First-principles data

HSE06 predicts that Nb on Hf's site next to a vacancy of O in monoclinic HfO2 [P21/c] (charge 0, spin 1/2, on the O site with 4 Hf at a mean 2.20 Å, about C1 symmetry, nucleus: Hf with 6 O at 2.02 to 2.26 Å, 3.33 Å from the atom with the most spin) has a spin density integrated over the atom's Voronoi cell of -0.004 electrons and an atomic d spin population ρ_d (PAW sphere) of 0.001 electrons.